Calculated properties

1. beta-silicon nitride, pair made of hafnium replacing silicon and a silicon-on-nitrogen antisite (HfSi–SiN), charge -2, spin 1/2, on the N site with 3 Si at a mean 1.74 Å, about C1 symmetry, nucleus: Si with 4 N at 1.70 to 1.75 Å, 5.11 Å from the atom with the most spin: r2SCAN on HSE06 geometries local spin population from Voronoi analysis 0.010 electrons
2. the reaction C2H6* → 2 CH3* on Al-terminated NiAl(100): harmonic transition-state theory on r2SCAN+rVV10//rev-vdW-DF2 (remark: the same calculation in rev-vdW-DF2 missed its lab check on barriers) log₁₀ of the forward rate constant k$_{f}$ (s⁻¹) at 200 °C -7.8, log₁₀ of the forward rate constant k$_{f}$ (s⁻¹) at 300 °C -4.2, log₁₀ of the forward rate constant k$_{f}$ (s⁻¹) at 400 °C -1.6, log10 of the reverse rate constant in s⁻¹ at 300 °C, per site at unit coverages -14.7, log10 of the reaction probability per gas-surface collision at 300 °C -16.2
3. dissociative step SiH$_{2}$SiH$_{2}$* → 2 SiH$_{2}$* on the Si-terminated Mo$_{3}$Si(110) slab precovered to 5.9 O nm⁻², slab cell with a surface area of 1.35 nm²: harmonic transition-state theory on optB88-vdW//rev-vdW-DF2 (remark: the same calculation in rev-vdW-DF2 missed its lab check on clean surfaces' barriers; an adsorbate has partly split; the saddle has no imaginary mode on a rigid slab; the layer rearranges into a higher form than its reference, and a lower one may exist) log₁₀ of the forward rate constant k$_{f}$ (s⁻¹) at 200 °C 9.0, log₁₀ of the forward rate constant k$_{f}$ (s⁻¹) at 300 °C 9.6, log₁₀ of the forward rate constant k$_{f}$ (s⁻¹) at 400 °C 10.1
4. beta-gallium(III) oxide (No. 12), pair made of sulfur replacing oxygen and sulfur replacing oxygen (SO–SO), charge +2, on the O site with 3 Ga at 1.84 to 1.94 Å, atom: S with 1 S at 2.06 Å and 3 Ga at 2.27 to 2.60 Å, part of the defect: r2SCAN ΔSCF (remark: such values missed their lab check, which had only other elements) S 2p core-level binding energy shift relative to substitutional S on the O site in charge state 0 2.47 eV, initial-state term of ΔE$_{B}$(S 2p) (reference: S on the O site, defect charge 0) 2.57 eV, final-state screening term in ΔE$_{B}$(S 2p) relative to S_O(q = 0) -0.10 eV
5. bare Ge(100) p(2×2) surface with tilted dimers, N atom (in C6H18N3Sn; bonded to 2 C and Sn, and to Ge of the surface; one of 2 alike) of the adsorbed product of the step Sn(NMe2)4 → Sn(NMe2)3* + NMe2*, surface coverage 0.78 nm⁻²: HSE06 ΔSCF on r2SCAN+rVV10 geometries (remark: its lab check passed, but had no case like this; the product may have lower forms) N 1s core-level binding energy (CLBE, from the surface's pre-adsorption vacuum level, aligned to one measured peak) 404.06 eV
6. gaseous LaFCl2, name: dichlorofluorolanthanum: G0W0@ωB97X-D3(BJ)//ωB97X-D3(BJ) (remark: not checked against measurements) IE of occupied level 7, numbered from the top with degenerate levels merged 26.7 eV, IE of occupied level 8, numbered from the top with degenerate levels merged 27.5 eV, IE of occupied level 9, numbered from the top with degenerate levels merged 27.6 eV, IE of occupied level 10, numbered from the top with degenerate levels merged 35.2 eV
7. interstitial oxygen near the SiO$_{2}$/Si(110) heterointerface, 0.3 Å into the amorphous SiO2 from interface 1, bonded to 2 Si at charge 0: HISS (remark: one site in one model; shallow levels aren't counted; the defect moves or rebonds away from this site) stable charge state throughout the Si band gap 0.00 e
8. a-InGaZnO (In:Ga:Zn = 1:2:1), O atom (bonded to 1 Ga and 2 Zn; 2.77 Å from the defect) at an O vacancy (charge 0; the missing O was bonded to 1 In, 1 Ga and 1 Zn; nearest metals Ga at 1.7 Å, Zn at 1.7 Å, In at 2.9 Å, Ga at 3.1 Å and Ga at 3.2 Å): r²SCAN (remark: not checked against measurements; a learned potential made the glass; includes a lasting rearrangement of the glass; with the core hole its sign may differ) initial-state O 1s core-level binding energy shift relative to the O average in the defect-free film -0.62 eV, initial-state O 1s core-level shift (CLS) from the same atom's binding energy in the pristine structure -0.26 eV
9. adsorbed Mo monomer on ML 1T-SnS$_{2}$, unreacted with the surface: r2SCAN+rVV10 (remark: this method missed its lab check) −E$_{ads}$, relative to the free atom (positive for stable adsorption) 4.35 eV
10. bare monoclinic-phase HfO$_{2}$ (001) substrate, surface O atom (bonded to 2 Hf, and to C of the adsorbate; 0.2 Å above the adsorbate-free surface's top heavy atom) beside intact adsorbed CO, surface coverage 0.95 nm⁻²: PBEsol ΔSCF on r2SCAN+rVV10 geometries (remark: its lab check passed, but had no case like this; the surface is metastable, as it has a lower form; a bond of the surface opens) O 1s core-level binding energy (CLBE, from the surface's pre-adsorption vacuum level, aligned to one measured peak) 537.98 eV, O 1s CLS relative to the substrate component 1.80 eV
11. CH$_{2}$C(O)CHCO* → CHC(O)CHCO* + H* on Rh(100): harmonic transition-state theory on r2SCAN+rVV10//rev-vdW-DF2 (remark: the same calculation in rev-vdW-DF2 missed its lab check on barriers) log₁₀ of the forward rate constant k$_{f}$ (s⁻¹) at 200 °C 3.9, log₁₀ of the forward rate constant k$_{f}$ (s⁻¹) at 300 °C 5.6, log₁₀ of the forward rate constant k$_{f}$ (s⁻¹) at 400 °C 6.7, log10 of the reverse rate constant in s⁻¹ at 300 °C, per site at unit coverages 7.2
12. gallium zinc oxide (amorphous, 1 Ga per 1 Zn), O atom (of a hydroxyl; neighbours Ga at 1.85 Å (which has 4 O), Zn at 1.97 Å (4 O); H at 0.971 Å; 0.97 Å from the defect) at interstitial H (charge +1; as a hydroxyl; nearest metals Ga at 2.4 Å, Zn at 2.6 Å, Ga at 2.7 Å, Zn at 2.9 Å and Ga at 3.1 Å): r2SCAN with a full core hole (remark: such values missed their lab check; a learned potential made the glass) O K-edge absorption onset shift relative to the same atom without the defect 2.02 eV, O K-edge XAS centroid shift vs. the same atom in the defect-free structure 0.71 eV
13. ordered In$_{0.5}$Al$_{0.5}$P (No. 115), tellurium replacing phosphorus (TeP), μ$_{i}$ = μ$_{i}$(pure element) for every species: HSE06 (remark: not checked against measurements) formation energy for E$_{F}$ in the middle of the band gap 0.47 eV, favoured charge state with the Fermi energy at the middle of the band gap 1 e, charge-state +1 formation energy (E$_{F}$ at the VB maximum) -0.67 eV
14. diamond cubic silicon, pair made of platinum on a lattice site and lithium at an interstitial site (Pt$_{\mathrm{Si}}$–Li$_{\mathrm{i}}$), lowest-energy structure taken separately for each charge: DD-r2SCAN (remark: the spin is unsure) charge-state +1 relaxation volume, Fermi level pinned to the valence band edge 3.9 Å3, relaxation volume for q = +1, E$_{F}$ at the CBM 1.2 Å3, minimum dE_f/dε over defect orientations for biaxial tensile strain in the (001) plane, q = +1, E$_{F}$ at the VBM -110 meV/%, upper bound over defect orientations of the formation energy change per unit tensile biaxial strain in the (001) plane, charge +1, Fermi level at VBM 9 meV/%, minimum ∂E$_{form}$/∂ε over orientations, uniaxial tension along [110] with lateral relaxation, charge state +1, Fermi level at E$_{v}$ -134 meV/%, max. dE_f/dε over orientations (uniaxial stress ∥ [110], tensile ε > 0, q = +1, E$_{F}$ = E$_{VBM}$) 31 meV/%
15. reaction HF* → F* + H* on Ru/Si-terminated CsCl-type RuSi(110) precovered with 10.3 F per nm², slab cell with a surface area of 0.97 nm²: optB88-vdW//rev-vdW-DF2 (remark: the same calculation in rev-vdW-DF2 missed its lab check on clean surfaces' barriers; the surface itself rearranges; the layer rearranges into a lower form than its reference; the layer has a lower arrangement that the search missed; the barrier may be too high, as the path starts above the reactants' lowest state; counts from the reactant's rearranged layer; the top may be too high, as its layer is in a higher form than the reactant's; the search may have missed a lower arrangement of the layer; may include a further rebuilding of the surface; the layer is metastable; a lower path, on which other bonds change too, may exist) energy barrier for the surface reaction from the adsorbed initial state 1.63 eV
16. single Co atom adsorbed on a pseudomorphic W bilayer on Mo(110): RPBE (remark: the same calculation in r2SCAN+rVV10 missed its lab check on metal adatoms; functionals disagree on its spin; the added element's arrangement is assumed) adsorption energy relative to the free atom (negative = bound) -4.180 eV
17. SiH$_{4}$* dissociating to SiH$_{3}$* + H* on Co/Si-terminated CoSi(100) at 0.6 iPr-dad/nm², 1.56 nm² cell, iPr-dad: 1,4-diisopropyl-1,4-diazabutadiene: harmonic transition-state theory on r2SCAN+rVV10//rev-vdW-DF2 (remark: the same calculation in rev-vdW-DF2 missed its lab check on clean surfaces' barriers; the energy of spin polarization is rev-vdW-DF2's; an adsorbed state may be short-lived; the saddle has no imaginary mode on a rigid slab; the saddle is mainly another motion than the bond's breaking; the slab's lower magnetic state isn't used) log₁₀ of the forward rate constant k$_{f}$ (s⁻¹) at 200 °C 11.1, log₁₀ of the forward rate constant k$_{f}$ (s⁻¹) at 300 °C 11.3, log₁₀ of the forward rate constant k$_{f}$ (s⁻¹) at 400 °C 11.4
18. tetragonal P42/nmc Hf$_{0.5}$Zr$_{0.5}$O$_{2}$ with Tm substituting 18.8% of the cation sites and charge-compensating vacancies on 4.69% of the O sites, no applied stress, one SQS realization with cell contents Hf$_{13}$Zr$_{13}$Tm$_{6}$O$_{61}$: r2SCAN+rVV10 (remark: this method missed its lab check; the polar phase is strongly distorted; nearer to cubic than to tetragonal) energy relative to the polar o-phase (Pca2_1) -51.1 meV per formula unit
19. adsorbed Na monomer on ML 1T-PtSe$_{2}$: transition-state theory on PBEsol with r2SCAN+rVV10's prefactor (remark: the same calculation in r2SCAN+rVV10 missed its lab check on barriers; only a scale, as the barrier is under 3 kT) hopping rate per path in the easiest direction at 250 °C 2.9e+11 s⁻¹, hopping rate per path in the easiest direction at 400 °C 4.6e+11 s⁻¹
20. aqueous [Bi(C3H4N2)2(H2O)6]³⁺, distorted dodecahedral, singlet, ligand bound by 2 ring N, protonated at ring N ×2; ligand, in any protonation state: pyrazole: B3LYP-D4/C-PCM with no outer waters highest ν$_{harm}$ 3833 cm^-1
21. bare Al(111), reaction BH3 → BH2* + H* (dissociative adsorption), 1.10 nm² cell: transition-state theory on rev-vdW-DF2//r2SCAN+rVV10 (remark: r2SCAN+rVV10 missed its lab check on barriers) common logarithm of the rate constant in s⁻¹ for the adsorbed reactant to cross the barrier at 100 °C -1.1, common logarithm of the rate constant in s⁻¹ for the adsorbed reactant to cross the barrier at 200 °C 2.0, common logarithm of the rate constant in s⁻¹ for the adsorbed reactant to cross the barrier at 300 °C 4.0, common logarithm of the rate constant in s⁻¹ for the adsorbed reactant to cross the barrier at 400 °C 5.4
22. HfO$_{2}$/SiO$_{2}$ gate stack on Si(110), O vacancy (charge +2; 4.8 Å into the amorphous HfO2 from the SiO2/HfO2 interface nearest the channel's upper face; nearest its centre are O at 1.7 Å, Hf at 1.9 Å and O at 2.3 Å) in a stack: PBEsol on HSE06 geometries (remark: atoms' shifts narrowly missed their lab check; one small model of the interface; includes a wider rearrangement of the stack) defect-induced O 1s BE shift in the initial-state approximation (one atom, 3.3 Å from the defect center) 0.35 eV, defect-induced O 1s BE shift in the initial-state approximation (one atom, 3.4 Å from the defect center) 0.38 eV, defect-induced initial-state Hf 4f binding-energy shift for one atom 3.4 Å from the defect center (3rd highest value among 3 site types at that distance) 0.00 eV, defect-induced Hf 4f XPS binding energy shift in the initial-state approximation for an atom located 3.4 Å from the center of the defect, ranked 2nd of the 3 types there in descending order of value 0.46 eV, defect-induced Hf 4f XPS binding energy shift in the initial-state approximation for the one atom of the highest-valued of 3 types located 3.4 Å from the center of the defect 0.71 eV
23. gallium zinc oxide (amorphous, 2 Ga per 1 Zn), O atom (neighbours Ga at 1.87 Å (which has 4 O), Ga at 1.88 Å (5 O), Zn at 1.96 Å (3 O)), defect-free, melt-quenched sample 4, broadened by 1 eV, energy scale aligned to the experimental peak of ZnO: r2SCAN with half a core hole (remark: such values missed their lab check; a learned potential made the glass) leading-edge position of the O K-edge XAS at σ$_{abs}$ = 0.25 Mb 532.83 eV, spectral centroid E$_{c}$ of the oxygen K-edge absorption in the range 528 to 548 eV 539.04 eV, 1st peak energy in O K-XANES (of 3 peaks) 535.2 eV, E$_{peak}$ (O K-edge XAS, 2nd of 3 peaks) 538.1 eV, hν at O K-edge XAS peak 3 of 3 544.0 eV
24. a Si dangling bond (backed by three N) near the interface of Si3N4 on the polar faces of Al0.25Ga0.75N, 5.1 Å into the amorphous Si3N4 from interface 2, the N face, (000-1), of Al0.25Ga0.75N against Si3N4, total charge 0, reaction: Si-H → bare Si + H on a nearby anion: RPBE (remark: one path at one site in one model; not checked against measurements) forward reaction barrier 1.89 eV, reverse activation energy 0.66 eV, reaction energy ΔE$_{r}$ (E$_{FS}$ − E$_{IS}$) 1.24 eV
25. Si$_{40}$C$_{44}$H$_{60}$ model of a-SiC:H at 42 at% H, reaction Si-H + H2S → Si-SH + H2 of one molecule with one Si-H bond, cleavage of one typical 1.49 Å bond between the attacked Si (bonded to 2 H, 2 C) and H (bonded to 1 Si): PBE0-D3(BJ) on r2SCAN+rVV10 geometries (remark: the glass is a bond-switching model) calculated zone-center band gap of the bare supercell before adding the molecule 4.32 eV, calculated Γ-point electronic gap of the cell in the initial state (molecule in place, not yet reacted) 4.27 eV, calculated supercell bandgap at the Γ point in the transition state 4.22 eV, calculated band gap E$_{g}$ of the simulation cell (Γ point, product) 4.27 eV
26. tungsten diselenide, Se primary knock-on atom (PKA), 2H stacking, 3 W nearest neighbours, 0 K, 168-atom cell with r2SCAN+rVV10 lattice parameters, initial velocity roughly 3° from [11-20], at 47° to a bond, line of flight passing 0.2 Å from the Se atom 3.3 Å ahead: r2SCAN molecular dynamics peak kinetic energy of the most energetic secondary recoil for a primary recoil of 6.91 eV 1.2 eV, peak kinetic energy of the most energetic secondary recoil for a primary recoil of 9.95 eV 1.9 eV, peak kinetic energy of the most energetic secondary recoil for a primary recoil of 14.3 eV 2.8 eV, peak kinetic energy of the most energetic secondary recoil for a primary recoil of 17.2 eV 4.5 eV, peak kinetic energy of the most energetic secondary recoil for a primary recoil of 20.6 eV 6.8 eV, peak kinetic energy of the most energetic secondary recoil for a primary recoil of 24.8 eV 9.9 eV
27. Zr$_{2}$Al$_{2}$O$_{7}$ (amorphous), reaction Zr-O + NH3 → Zr-NH2 + H-O of one molecule with one Zr-O bond, one representative bond of length 2.02 Å between the attacked Zr (bound to 7 O) and the departing O (bound to 1 Al and 2 Zr, at 106° and 121° to the bond): PBE0-D3(BJ) on r2SCAN+rVV10 geometries (remark: not checked against measurements; a learned potential made the glass; other bonds change too; the search is unsure in glasses with a metal; includes a lasting rearrangement of the glass) relative energy ΔE of the reactant complex (free gas + empty glass = 0) 2.57 eV
28. tetragonal STO, cobalt replacing titanium (CoTi), charge -1, spin 2, about C1 symmetry, nucleus: Ti with 6 O at 1.87 to 2.06 Å, 3.88 Å from the atom with the most spin: PBEsol on HSE06 geometries (remark: the ground state is unsure; some of the distortion may be the host's own) local spin population from Voronoi analysis 0.018 electrons
29. wurtzite aluminum nitride (No. 186), pair made of calcium replacing aluminum and magnesium replacing aluminum (CaAl–MgAl), charge 0, spin 1, about Cs symmetry, nucleus: Al with 4 N at 1.83 to 1.92 Å, 1.92 Å from the atom with the most spin, mean of 2 alike: DD-PBE0 on HSE06 geometries (remark: the ground state is unsure) ²⁷Al C$_{Q}$ 7.79 MHz, local spin population from Voronoi analysis -0.005 electrons
30. 4H-silicon carbide (No. 186), pair made of gallium replacing silicon and oxygen replacing carbon (GaSi–OC), lowest-energy structure taken separately for each charge: r²SCAN (remark: not checked against measurements) charge-state +1 relaxation volume, Fermi level pinned to the valence band edge 2.4 Å3, relaxation volume for q = +1, E$_{F}$ at the CBM 2.7 Å3, dE_f/dε_∥ ((001) biaxial strain, tension positive, charge state +1, E$_{F}$ = E$_{VBM}$) -88 meV/%, dE_f/dε (uniaxial stress ∥ [100], tensile ε > 0, q = +1, E$_{F}$ = E$_{VBM}$) -35 meV/%
31. reaction N2H4* → 2 NH2* on Ru(0001) precovered with 1.3 chd per nm², 1.59 nm² cell, chd: 1,3-cyclohexadiene: harmonic transition-state theory on rev-vdW-DF2 (remark: this method missed its lab check on clean surfaces' barriers; the search may have missed a lower arrangement of the layer) log₁₀ of the forward rate constant k$_{f}$ (s⁻¹) at 200 °C 10.4, log₁₀ of the forward rate constant k$_{f}$ (s⁻¹) at 300 °C 10.9, log₁₀ of the forward rate constant k$_{f}$ (s⁻¹) at 400 °C 11.3, log10 of the reverse rate constant in s⁻¹ at 300 °C, per site at unit coverages -5.4
32. indium gallium oxide (amorphous, 1 In per 5 Ga), O atom (bonded to 3 Ga at 1.88 to 1.95 Å) (the higher in coupling of 2 such), defect-free quenched configuration #8: LAK on r2SCAN geometries (remark: such values missed their lab check; a learned potential made the glass) ¹⁷O quadrupolar coupling constant C_Q 5.35 MHz